{"compound": "monoclinic intermetallic Ba2Zn2Al (010) surface", "space_group": "C2/m, No. 12", "system": "7.4 Å slab", "method": "r²SCAN+SOC", "E_vac − E_F [eV]": 1.86}
{"compound": "Ta4MoCr", "space_group": "P4/mmm", "system": "(110) surface, 11.2 Å film", "method": "HSE03", "E_vac − E_F [eV]": 4.74}
{"compound": "orthorhombic CHf4N (010) surface", "space_group": "Cmmm, No. 65", "system": "15.1 Å slab", "method": "r2SCAN meta-GGA", "E_vac − E_F [eV]": 3.47}
{"compound": "orthorhombic SnReS4 (tin rhenium sulfide)", "space_group": "Pmma, No. 51", "system": "two-dimensional crystal, layer number N = 1", "method": "r²SCAN+rVV10", "E_vac − E_F [eV]": 3.52}
{"compound": "orthorhombic Sb4Se3Te3 (010) surface", "space_group": "Immm, No. 71", "system": "9.1 Å slab", "method": "HISS", "E_vac − E_F [eV]": 4.44}
{"compound": "tetragonal intermetallic PtPd5Ag4 (110) surface", "space_group": "P4/mmm, No. 123", "system": "3.9 Å slab", "method": "HSE12s", "E_vac − E_F [eV]": 4.71}
{"compound": "monoclinic La6S2SbTe3 (010) surface", "space_group": "C2/m, No. 12", "system": "19.6 Å slab", "method": "HSE06 hybrid DFT", "E_vac − E_F [eV]": 2.35}
{"compound": "Fe5Al4Si", "space_group": "P4/mmm", "system": "(101) surface, 8.3 Å film", "method": "DFT (PBEsol)", "remark": "doubtful", "E_vac − E_F [eV]": 4.12}
{"compound": "tetragonal intermetallic Ca3ZrPd4 (110) surface", "space_group": "P4/mmm, No. 123", "system": "4.8 Å slab", "method": "DFT (PBEsol)", "E_vac − E_F [eV]": 3.07}
{"compound": "TiW4", "space_group": "I4/m", "system": "(110) surface, 5.0 Å film", "method": "HSE06 hybrid DFT", "E_vac − E_F [eV]": 4.19}
{"compound": "La3Cu2Zn", "space_group": "P4/mmm", "system": "(110) surface, 5.1 Å film", "method": "vdW-DF3-opt2", "E_vac − E_F [eV]": 2.99}
{"compound": "trigonal Pt3SeTe5 (10-10) surface", "space_group": "P31m, No. 157", "system": "12.1 Å slab", "method": "SG4", "E_vac − E_F [eV]": 4.68}
{"compound": "intermetallic Ti2TaNb8", "system": "slab model of the (001) surface, ca. 12 Å thick, in the ordered crystal's own setting, outermost Nb sites occupied by Zr", "method": "HSE06 hybrid DFT", "remark": "doubtful: this k-mesh is coarse for a metal", "E_vac − E_F [eV]": 3.31}
{"compound": "intermetallic Mn4GaAl", "system": "slab model of the (100) surface, thickness ≈ 8 Å, indexed as {110} in the underlying tetragonal cell, Si substituted for the outermost Al", "method": "DFT (PBEsol)", "remark": "doubtful", "E_vac − E_F [eV]": 4.77}
{"compound": "tetragonal intermetallic SrAg4 (100) surface", "space_group": "I4/mmm, No. 139", "system": "4.3 Å slab", "method": "r2SCAN meta-GGA", "remark": "doubtful", "E_vac − E_F [eV]": 3.88}
{"compound": "tetragonal intermetallic Mg3Pd2In (110) surface", "space_group": "P4/mmm, No. 123", "system": "8.7 Å slab", "method": "DFT (PBEsol)", "E_vac − E_F [eV]": 4.05}
{"compound": "monoclinic CN2Zr8 (010) surface", "space_group": "C2/m, No. 12", "system": "11.5 Å slab", "method": "HSE06 hybrid DFT", "E_vac − E_F [eV]": 3.01}
{"compound": "orthorhombic GeIn4S3 (100) surface", "space_group": "Pmmn, No. 59", "system": "8.3 Å slab", "method": "HSE06 hybrid DFT", "E_vac − E_F [eV]": 3.93}
{"compound": "rhombohedral TaVMoC2 (tantalum vanadium molybdenum carbide)", "space_group": "R3m, No. 160", "system": "(11-20)-oriented surface, 4.5 Å slab", "method": "r2SCAN meta-GGA", "E_vac − E_F [eV]": 3.76}
{"compound": "intermetallic Ir4Zn5", "system": "slab model of the (110) surface, slab thickness ca. 11 Å, Miller indices {100} referred to the underlying cubic lattice", "method": "r2SCAN meta-GGA", "E_vac − E_F [eV]": 5.09}
{"compound": "intermetallic Sr5Mg", "system": "slab model of the (10-10) surface, thickness ≈ 12 Å, indexed as {11-20} in the underlying hexagonal cell, Cd substituted for the outermost Sr", "method": "DFT-LDA", "E_vac − E_F [eV]": 1.54}
{"compound": "tetragonal intermetallic MgLa2Y (110) surface", "space_group": "P4mm, No. 99", "system": "5.2 Å slab", "method": "MS-B86bl", "E_vac − E_F [eV]": 2.74}
{"compound": "MgLaPd2Ge2", "space_group": "P-3m1", "system": "(10-10) surface, 11.2 Å film", "method": "HSE06 hybrid DFT", "E_vac − E_F [eV]": 4.34}
{"compound": "orthorhombic LaAuZn2Si (lanthanum gold zinc silicide)", "space_group": "Imm2, No. 44", "system": "(010)-oriented surface, 12.7 Å slab", "method": "WC", "E_vac − E_F [eV]": 3.42}